Calculated properties

| formula | symmetry | theory | remark | formation energy [eV/atom] | experiment |
|---|---|---|---|---|---|
| Al2O3 | P21/c | PBEsol | - | -3.00 | Al2O3 (corundum, R-3c): formation enthalpy -1675.7 kJ/mol, or -3.4735 eV/atom (single crystal, 298.15 K, combustion calorimetry) |
| Co2NiCu | P3m1 | HSE06 | doubtful: it includes the strain energy of another functional's geometry | 0.04 | - |
| Sr2Fe2OSe2F2 | I4/mmm | r²SCAN | - | -2.32 | - |
| Y2Fe3RuAs2P2 | C2 | MACE-MPA-0 (machine-learned potential) | - | -0.83 | - |
| RuAlGa | Fdd2 | r²SCAN | - | -0.63 | - |
| HfTi2MoN4 | P-3m1 | optB88-vdW | doubtful: it includes the strain energy of another functional's geometry | -1.43 | - |
| Co2Ni | I4/mmm | PBEsol | - | 0.01 | - |
| Au2ZnAl2 | Pmmn | r2SCAN-L | doubtful: it includes the strain energy of another functional's geometry | -0.29 | - |
| CsBiN | C2/m | r²SCAN | - | -0.32 | - |
| NiSbTe | P213 | SevenNet-0 (machine-learned potential) | - | -0.25 | - |
| CaWO4 | I41/a | MS2 | - | -2.71 | formation enthalpy -1624.2 kJ/mol, or -2.8056 eV/atom (scheelite, 298 K) |
| Zr2IClBr4 | Amm2 | r2SCAN+rVV10 | doubtful: it includes the strain energy of another functional's geometry | -1.80 | - |
| NbMoSi | P-62m | LDA | doubtful: it includes the strain energy of another functional's geometry | -0.57 | - |
| Al2Ti2GeO9 | C2/m | LDA | doubtful: it includes the strain energy of another functional's geometry | -2.87 | - |
| NbVN2 | Imm2 | PBEsol | - | -1.34 | - |
| Ti2WP2 | P4/mbm | r²SCAN | - | -0.93 | - |
| LaAuGe | P-6m2 | r2SCAN+SOC | doubtful: it includes the strain energy of another functional's geometry | -0.98 | - |
| MgCd2Te3 | Cc | rMS-RPBEl | doubtful: it includes the strain energy of another functional's geometry | -0.61 | - |
| Ba8CuGa2 | C2/m | PBEsol | - | -0.13 | - |
| Bi2SnO5 | Cmc21 | r²SCAN | - | -1.44 | - |
| PtSbAs | P213 | rMS-RPBEl | doubtful: it includes the strain energy of another functional's geometry | -0.55 | - |
| SrMg5Te2Se4 | C2 | WC | doubtful: it includes the strain energy of another functional's geometry | -1.28 | - |
| Ca3Mg2In3 | Immm | LDA | doubtful: it includes the strain energy of another functional's geometry | -0.40 | - |
| MnFe5CoGe | Pm | PBEsol | - | -0.04 | - |
| Y4RuIr2 | R-3m | BLYP | doubtful: it includes the strain energy of another functional's geometry | -0.84 | - |
| Na2OsRuF12 | C2 | r²SCAN | doubtful: it includes the strain energy of another functional's geometry | -2.31 | - |
| KNaCu2Te2 | P-3m1 | r²SCAN | - | -0.65 | - |
| SrAu4In | F-43m | SCAN | - | -0.50 | - |
| LaPtAuAl5 | Imm2 | r2SCAN+rVV10 | doubtful: it includes the strain energy of another functional's geometry | -0.77 | - |
| LuAg4 | I4/m | PBEsol | - | -0.24 | - |
| L12 AgCu3 | - | MACE-MPA-0 (machine-learned potential) | - | 0.09 | - |
| Ti2ZnSn | I4/mmm | r2SCAN+D3(BJ) | - | -0.36 | - |